1. HfB2 (P6/mmm, hexagonal), migration of the iridium interstitial: RPBE on r2SCAN geometries (remark: not checked against measurements; may not be converged with the cell's size) transition-state solution energy of Ir, highest saddle, vs. elemental bulk Ir 12.20 eV